1. tetragonal P42/nmc Hf₀.₅Zr₀.₅O₂ with Zn substituting 3.12% of the cation sites and charge-compensating vacancies on 1.56% of the O sites, clamped to the polar phase's (001) plane at 0% biaxial strain, in its own lowest orientation, one quasi-random Zr16Hf15ZnO63 cell: PBEsol (remark: not checked against measurements) mean optical permittivity 5.30
2. α-gallium oxide, yttrium dopant on a gallium site, neutral, 1e20 defects/cm³: r2SCAN + T-matrix and Boltzmann transport (remark: this method missed its lab check) mean phonon-defect scattering rate from the mass change alone (1.5 THz) 0.020 ns⁻¹, mean phonon-defect scattering rate from the mass change alone (2 THz) 0.074 ns⁻¹, mean phonon-defect scattering rate from the mass change alone (3 THz) 0.66 ns⁻¹, mean phonon-defect scattering rate from the mass change alone (4 THz) 4.8 ns⁻¹, mean phonon-defect scattering rate from the mass change alone (6 THz) 5.6 ns⁻¹, mean phonon-defect scattering rate from the mass change alone (8 THz) 6.7 ns⁻¹
3. V_O in a-InGaZnO₄ (cooling rate 3 K/ps), 168-atom sample no. 3: HISS (remark: a learned potential made the glass; not checked against measurements) long-range migration barrier from the deepest site (charge +2) 1.61 eV
4. silicon-doped HfO₂ in the polar Pca2_1 phase, Si on 6.25% of cation sites, clamped to the polar phase's (001) plane at +1% biaxial strain, in its own lowest orientation, one quasi-random Hf30Si2O64 cell: LDA (remark: not checked against measurements) shortest edge of the pseudocubic cell 4.919 Å, middle edge of the pseudocubic cell 4.998 Å, longest edge of the pseudocubic cell 5.259 Å